First-principles data

hydroxylated m-HfO$_{2}$(-111) with terminal and bridging OH coverages of 2.3 and 2.3 nm⁻², surface Hf atom (bonded to 6 O, and to S of the adsorbate; 1.8 Å below the adsorbate-free surface's top heavy atom) beside intact adsorbed H2S, adsorbed at a surface density of 0.76 × 10¹⁴ per cm² by r²SCAN ΔSCF on r²SCAN+rVV10 geometries (remark: its lab check passed, but had no case like this; less sure for a transition metal in a compound) → binding energy offset of the hafnium 4f7/2 photoemission peak from the substrate's own peak 0.11 eV, initial-state component of the Hf 4f7/2 binding energy shift with respect to the substrate line 0.10 eV, relaxation contribution to the Hf 4f7/2 chemical shift with respect to the substrate peak 0.01 eV
(101) face of alpha-cristobalite SiO$_{2}$ carrying 4.9 hydroxyls per square nanometre as single silanols, Hf atom (in Cl3H2HfO2Y; bonded to O and 3 Cl) of the adsorbed product of the step Y-O-H* + HfCl4 → Y-O-HfCl3* + HCl (earlier: YCp3 binds at O-H and loses Cp as CpH, then H2O replaces the grafted group's Cp with OH, releasing CpH (twice)), adsorbed at a surface density of 0.61 × 10¹⁴ per cm² by HSE06 ΔSCF on r²SCAN+rVV10 geometries (remark: not checked against measurements; one OH had gained or lost an atom beforehand, which the equation doesn't show; the product may have lower forms; less sure for a transition metal in a compound) → ΔBE(Hf 4f7/2) vs. gas-phase HfCl$_{4}$ (reference Hf bonded to 4 Cl) -1.40 eV